DFT results

According to r2SCAN, MgGa2SnO6 (space group R3) has a field gradient Vzz (Mg) of 0.62 ×10²¹ V/m², a field gradient's asymmetry (Mg) of 0.00, a quadrupole coupling size (Mg) of 2.96 MHz, a highest NQR line (Mg) of 0.888 MHz, a field gradient Vzz (Sn) of 3.76 ×10²¹ V/m² and a field gradient's asymmetry (Sn) of 0.00.

According to r2SCAN, SrCo3Si7 (space group R-3c) has a states at the Fermi level per eV per atom of its element (Sr 4d) of 0.14, a states at the Fermi level per eV per atom of its element (Co 3d) of 0.33 and a states at the Fermi level per eV per atom of its element (Si 3p) of 0.15.

According to r2SCAN, Hf4CoAg (space group P4/mmm) has a mean Bader basin volume (Hf) of 18.4 Å³, a mean Bader basin volume (Co) of 18.4 Å³ and a mean Bader basin volume (Ag) of 23.0 Å³.

At the r2SCAN level, W13Mn3 (space group Amm2) shows a net moment of 0.39 μB/atom.

According to r2SCAN+rVV10 shifted to the HSE06 gap, CsTlCuCl4 (space group P21/m) has a refractive index at 589 nm (at 17° from c) of 2.02, a refractive index at 589 nm (at 27° from a) of 2.06 and a refractive index at 589 nm (along b) of 2.48.

According to r2SCAN, TiVGaC (space group P-6m2) has a resistivity times mean free path along worst axis of 24.2 ×10⁻¹⁶ Ω m².

According to r2SCAN with spin–orbit coupling, BaPtO3 (space group P63cm) has a valence spin splitting of 0.00 meV and a conduction spin splitting of 0.00 meV.

According to r2SCAN, Ni3Pd (space group Pmm2) has a volume of 11.9 Å³/atom.

At the r2SCAN level, Mg14MnBi (space group Amm2) shows a volume of 22.4 Å³/atom.

At the r2SCAN level, Sc3ZnN (space group Imma) shows an electrons per atom (filled shells, Sc 3d) of 1.9, a band centre from the Fermi level (filled shells, Sc 3d) of -1.90 eV, an electrons per atom (filled shells, Zn 3d) of 9.9, a band centre from the Fermi level (filled shells, Zn 3d) of -6.88 eV, an electrons per atom (filled shells, N 2p) of 4.3 and a band centre from the Fermi level (filled shells, N 2p) of -4.30 eV.

At the r2SCAN level, LiMgAsO4 (space group Pnma) shows a bulk modulus of 88 GPa.

At the r2SCAN+rVV10 level, C16H20NiO10 (space group P-1) shows a bulk over shear modulus of 2.32, a longitudinal sound speed of 4.67 km/s, a transverse sound speed of 2.44 km/s, a mean sound speed of 2.73 km/s, a Debye temperature of 401 K and a minimum lattice thermal conductivity of 1.3 W/(m K).

According to HSE06, Sr(PF6)2 (space group P-4m2) has a computed least direct gap of 10.23 eV and a computed band gap with spin-orbit coupling of 10.21 eV.

At the r2SCAN level, TiMnRh4Zn2 (space group P4/mmm) shows an elastic constant (C11) of 329 GPa, an elastic constant (C12) of 107 GPa, an elastic constant (C13) of 161 GPa, an elastic constant (C33) of 265 GPa, an elastic constant (C44) of 110 GPa and an elastic constant (C66) of 56.5 GPa.

At the r2SCAN+rVV10 level, CsCdInCl6 (space group P312) shows an electrons per atom (filled shells, Cs 5p) of 6.0, a band centre from the valence band top (filled shells, Cs 5p) of -5.76 eV, an electrons per atom (filled shells, Cd 4d) of 10, a band centre from the valence band top (filled shells, Cd 4d) of -6.20 eV, an electrons per atom (filled shells, In 5s) of 0.8 and a band centre from the valence band top (filled shells, In 5s) of -5.86 eV.

At the r2SCAN level, LaSbO3 (space group R3m) shows a shear modulus of 14.2 GPa, a Young's modulus of 38.9 GPa, a Poisson ratio of 0.37, a density of 4.95 g/cm³, a hydrostatic bulk modulus of 31.9 GPa and a universal anisotropy index of 2.5.